formula	symmetry	system	method	remark	surface energy [J/m²]
(101) LiCa$_{3}$Ni surface	No. 62	treated as non-magnetic	r2SCAN	-	0.47
(312) Cd$_{4}$ZnTe$_{5}$ surface	No. 82	-	r2SCAN	-	0.28
(201) Sr$_{2}$RuTaO$_{6}$ surface	No. 123	-	r2SCAN	-	1.20
Cs3ReO4	I-42m	(110) surface	r²SCAN+rVV10	perhaps lowered by a distortion	0.44